tephroite (Mn2SiO4): calculated and measured properties

Grüneisen parameter at 300 K
- calculated, r2SCAN+U, quasi-harmonic to first order: 1.24
- measured: 1.06 (300 K)
- measured: 1.059 (olivine, 298 K, thermodynamic, from Hill average bulk modulus)

Debye temperature
- calculated, PBE0: 521 K
- calculated, MS2: 497 K
- calculated, r2SCANh: 531 K
- calculated, r2SCAN meta-GGA: 512 K
- calculated, vdW-DF2: 401 K
- calculated, DFT (PBE): 447 K
- calculated, rev-vdW-DF2: 473 K
- calculated, vdW-DF3-opt2: 477 K
- calculated, HSE06 hybrid DFT: 521 K
- calculated, SCAN: 510 K
- calculated, AM05: 464 K
- calculated, DFT-LDA: 486 K
- calculated, DFT (PBEsol): 469 K
- calculated, RPBE: 383 K
- measured: 535.2 K (olivine, single crystal, 298 K, from elastic constants, Hill average of single-crystal constants, resonance)
- measured: 535 K (300 K, from elastic constants, derived from measured elastic moduli at T)

Formation energy
- calculated, r2SCAN+U: -2.529 eV/atom
- calculated, vdW-DF-cx: -2.02 eV/atom
- calculated, RPBE: -1.881 eV/atom
- calculated, vdW-DF2: -2.213 eV/atom
- calculated, B3LYP: -2.503 eV/atom
- calculated, PBE0: -2.414 eV/atom
- calculated, LAK: -2.502 eV/atom
- calculated, r2SCAN0: -2.622 eV/atom
- calculated, SCAN: -2.387 eV/atom
- calculated, DFT-LDA: -2.026 eV/atom
- calculated, DFT (PBE): -1.937 eV/atom
- calculated, HSE06 hybrid DFT: -2.402 eV/atom
- calculated, DFT (PBEsol): -1.923 eV/atom
- calculated, r2SCAN meta-GGA: -2.415 eV/atom
- measured: -413.5 kcal/mol, or -2.562 eV/atom (formation enthalpy, tephroite, 298 K)
- measured: -1730.5 kJ/mol, or -2.5622 eV/atom (formation enthalpy, 298 K)
- measured: -1678.5 kJ/mol, or -2.4852 eV/atom (formation enthalpy, tephroite, 298 K)
- measured: -1727.2 kJ/mol, or -2.5573 eV/atom (formation enthalpy, olivine, 298.15 K)